GGA-PBEsol predicts that Co₃Fe₅NiPd in No. 8 has a net spin moment of 1.98 μB per atom.